{"compound": "Ag4CdHgSn2S4Se4", "space_group": "P1", "system": "at 2 GPa", "method": "HSE06 hybrid DFT", "calculated energy gap [eV]": 0.93}
{"compound": "lead iron tantalate", "space_group": "P4/mmm", "system": "biaxially strained by -3.6% in the (110) plane", "method": "PBEsol+DMFT", "remark": "not the ground state", "calculated energy gap [eV]": 0.00}